At the r2SCAN+rVV10 level, C20H17ClN2O4 (space group P1) shows a theoretical energy band gap of 3.44 eV. According to r2SCAN, Pd3AuBi2Sb6 (space group R-3) has a DOS at EF with SOC of 0.36 per eV per atom. According to r2SCAN, PdGa8 (space group #139) has a small-sphere absorption in water over the 400–700 nm range of 4.4 μm²/μm³ and a small-sphere absorption in water over the 700–1350 nm range of 0.98 μm²/μm³. At the r2SCAN level, FeAl6 (space group #63) shows an imaginary part of the interband dielectric function at 3 eV of 36 and an imaginary part of the interband dielectric function at 5 eV of 7.2. According to r2SCAN+rVV10, CsTbZnSe3 (space group #63) has a me* of 0.60 m0. At the r2SCAN level, HoZnSn2 (space group #129) shows an elastic stiffness constant C11 of 119 GPa, an elastic stiffness constant C12 of 54.8 GPa, an elastic stiffness constant C13 of 46.2 GPa, an elastic stiffness constant C33 of 94.1 GPa, an elastic stiffness constant C44 of 31.9 GPa and an elastic stiffness constant C66 of 55.7 GPa. According to r2SCAN, Zr2Fe2In (space group Cmmm) has a bulk modulus B0 of 107 GPa. According to r2SCAN+rVV10 shifted to the HSE06 gap, C3H6N2O4 (space group #14) has a static refractive index n(0) of 1.63, an electronic dielectric constant of 2.64, a RI at 589 nm of 1.65, an optical anisotropy Δn in the long-wavelength limit of 0.257, an optical anisotropy Δn (589 nm) of 0.275 and an Abbe coefficient of 43. At the r2SCAN level, Sm3(BO3)S3 (space group #2) shows a n(S 3p) per atom summed over filled states of 4.7 and an occupied S 3p band centre relative to the VBM of -1.82 eV. At the r2SCAN level, Ni14PtAu (space group #38) shows a mean atoms-in-molecules (AIM) basin volume for Ni of 10.8 Å³, a mean atoms-in-molecules (AIM) basin volume for Pt of 16.0 Å³ and a mean atoms-in-molecules (AIM) basin volume for Au of 15.8 Å³. At the r2SCAN level, Pd5Cd (space group #65) shows a Vzz at the Cd nucleus of 0.57 ×10²¹ V/m² and a Cd quadrupolar asymmetry parameter ηQ of 0.19. At the r2SCAN level, CuAs2O6 (space group #136) shows a volume per atom of 9.6 Å³/atom. At the r2SCAN level, Sc3Ag2Ga3 (space group Cmcm) shows a n(Ga 4p) per atom summed over filled states of 2.7 and an occupied Ga 4p band center relative to the Fermi level of -2.46 eV. At the r2SCAN level, Pd9InSb2 (space group #123) shows a Sb quadrupolar coupling magnitude of 19.0 MHz and a highest Sb NQR frequency of 5.71 MHz. According to r2SCAN+rVV10, Na2TlHoI6 (space group #146) (remark: 4f levels left out) has a distance to the convex hull of 32 meV atom⁻¹, a volumetric mass density of 4.90 g/cm^3 and a ΔHf (incl. SOC) of -1.317 eV/atom. At the r2SCAN level, ScTiGe4 (space group Amm2) (remark: metallic, and in good metals electrons carry most of the heat) shows a B/G ratio of 1.40, a longitudinal sound velocity of 5.59 km s⁻¹, a shear wave velocity of 3.38 km s⁻¹, a Debye sound velocity vD of 3.74 km s⁻¹, a Debye characteristic temperature of 431 K and a minimum phonon thermal conductivity of 1.0 W m⁻¹ K⁻¹.